DFT results

DFT (PBEsol) gives tetragonal FrRb2TaTe4 (I-42m, tetragonal) a formation energy of -0.70 eV/atom.